Calculated properties

harmonic transition-state theory on rev-vdW-DF2 run on reaction Rh(acac)(cod)* + O* → Rh(acac)* + cyclo[CH(O)CH2CH2CHCHCH2CH2CH]* on Rh(211), acac: acetylacetonate, cod: 1,5-cyclooctadiene (remark: this method missed its lab check on barriers; the saddle is only one stage's, and another may be higher; a much lower path may exist; DFT didn't follow the whole path) finished: log10 of the forward rate constant in s⁻¹ at 200 °C, per site at unit coverages = -16.6, log10 of the forward rate constant in s⁻¹ at 300 °C, per site at unit coverages = -11.5, log10 of the forward rate constant in s⁻¹ at 400 °C, per site at unit coverages = -8.0, log10 k_b (s⁻¹ per site, unit coverages) at 300 °C = -15.5
r²SCAN + one-dimensional multiphonon theory with HSE06 coupling run on monoclinic ZrO2 (space group P21/c), interstitial H, net spin 1 μB at charge 0 and 0 μB at charge -1, in a metastable form at charge 0 (remark: one charge is never the lowest (negative U); such values missed their lab check badly, and real capture can be far faster) finished: direct multiphonon electron capture cross-section at 300 K, charge state 0 = 2.2e-15 cm²
HSE06 run on Al on Ga's site with added F near the interface of amorphous SiO2 on amorphous InGaZnO4 (model 2), 6.4 Å into the amorphous InGaZnO4 from interface 1 (remark: one site in one model; a metastable level; the glass itself may hold the carrier; the passivant doesn't stay bonded at the defect; this method missed its lab check) finished: defect level (0/-1) above E_V of a-InGaZnO4 = 0.84 eV
r2SCAN run on a-InGaZnO4, O atom (bonded to 1 In, 1 Ga and 2 Zn; 2.74 Å from the defect) at an O vacancy (charge +2; the missing O was bonded to 2 In and 2 Ga; nearest metals Ga at 2.2 Å, In at 2.3 Å, Ga at 2.3 Å, In at 2.7 Å and Zn at 3.0 Å) (remark: such values missed their lab check; a learned potential made the glass; includes a lasting rearrangement of the glass) finished: ¹⁷O quadrupolar coupling constant C_Q = -2.96 MHz, asymmetry η_Q of the quadrupole coupling tensor = 0.81
r2SCAN run on asymmetric 35.4° grain boundary (1 -4 1)/(-11 -4 5) (Σ27) in fcc Au (remark: not checked against measurements; sensitive to the k-points) finished: grain boundary formation energy = 0.45 J/m^2
DD-PBE0 on r²SCAN geometries run on In-atom interstitial in amorphous SiCN:H film material with hydrogen concentration of 39 at.%, charge +1, Fermi level at mid-gap, mean over cells' lowest sites (remark: not checked against measurements; the glass is a bond-switching model; the glass settled further in some cells) finished: E_sol (ref. free In atom) = -0.91 eV
scalar-relativistic LDA run on an isolated pair of neutral F and Sb atoms, lowest electronic state found, relative to the separate atoms (remark: not checked against measurements) finished: energy relative to the separated atoms at R = 0.5 Å = 907.5 eV, energy relative to the separated atoms at R = 0.6 Å = 507.9 eV, energy relative to the separated atoms at R = 0.7 Å = 301.1 eV, energy relative to the separated atoms at R = 0.8 Å = 187.7 eV, energy relative to the separated atoms at R = 0.9 Å = 119.0 eV, energy relative to the separated atoms at R = 1 Å = 71.65 eV
rev-vdW-DF2//r²SCAN+rVV10 run on H-terminated Si(100)-(2×1) (one H per dimer atom), etch step (*Si)2(*SiH)CH + HCl(g) → (*Si)(*SiH)CH2 + *SiCl (HCl breaking the C-Si back bond; C in place of the reacting Si atom), 1.18 nm² cell (remark: not checked against measurements) finished: adsorption energy ΔE_ads of the unreacted species (more negative = more strongly bound) = -0.24 eV, energy of reaction (infinitely separated reactants to product) = -0.30 eV
r²SCAN-D4//ωB97X-D3(BJ) run on gas-phase DEA channel TiCl2(OH)2 + e⁻ → TiCl2(OH)⁻ + OH (remark: not checked against measurements; a structure keeps a stray imaginary mode) finished: 0 K thermochemical threshold energy = 3.39 eV
transition-state theory on optB88-vdW//r²SCAN+rVV10 run on pristine Mo(110), reaction HfCl4 → HfCl3* + Cl* at a full inhibitor layer of aniline (bound by aniline → C6H6N* + ½ H2; 2.6 per nm²), 1.54 nm² cell, gas at 10 Pa (remark: not checked against measurements; an unconfirmed saddle; the inhibitors move aside, over an unknown barrier; the product can fall back, so it assumes a further step that takes 1 s; with estimated vibrations) finished: log10 of net reaction events per site per second at 150 °C, disregarding competing reactions = -6.7, log10 of net reaction events per site per second at 250 °C, disregarding competing reactions = -8.0, log10 of net reaction events per site per second at 350 °C, disregarding competing reactions = -8.8
ωB97M-V//ωB97X-D3(BJ) run on gas-phase dissociative ionization e⁻ + Mg(OH)(OtBu) → Mg(OtBu) + OH⁺ + 2 e⁻ (remark: not checked against measurements) finished: 0 K thermochemical threshold energy = 17.66 eV
RPBE run on rhombohedral lithium niobate (LiNbO3) (space group R3c), LiNbO3-type structure, in compression along [10-10], other stresses relaxed finished: compressive Cauchy stress at a compressive strain of 12% = 23.5 GPa, compressive Cauchy stress at a compressive strain of 14% = 28.4 GPa, compressive Cauchy stress at a compressive strain of 16% = 33.5 GPa
HSE06 run on hexagonal molybdenum ditelluride, Mo-site As (remark: this method missed its lab check on levels) finished: PL FWHM (300 K, hole capture, initial charge -1) = 0.17 eV
rev-vdW-DF2 run on dissociation of adsorbed HCl into adsorbed Cl and H on Si-terminated TaSi2(10-12) (remark: this method missed its lab check) finished: transition-state energy relative to the adsorbed reactant = 0.09 eV, apparent activation barrier, referenced to the gas-phase reactant = -0.15 eV
PBEsol run on AuIn2 (space group Fm-3m) (remark: not checked against measurements) finished: ρ₀λ product (constant mean free path approximation) = 11.1 ×10⁻¹⁶ Ω m²
r²SCAN+rVV10 run on amorphous HfO2 film surface with an areal OH density of 6.7/nm², reaction Hf(NEtMe)4 → HfC12H32N4(H)* (in which the surface's O-H bond parts, with what it took from the surface in brackets; Hf(NEtMe)4 = tetrakis(ethylmethylamido)hafnium) at a full inhibitor layer of trimethoxy(propyl)silane (bound by Si(nPr)(OMe)3 + H* → SiC5H13O2* + CH4O; 2.5 per nm²), less one molecule per cell,, 1.19 nm² cell (remark: one patch of a glass that a learned potential made) finished: QTAIM charge of the reacting O atom at the transition state = -1.32 e, QTAIM charge of the reacting H atom at the transition state = 0.56 e, QTAIM charge of the reacting Hf atom at the transition state = 2.46 e, QTAIM charge of the reacting N atom at the transition state = -1.21 e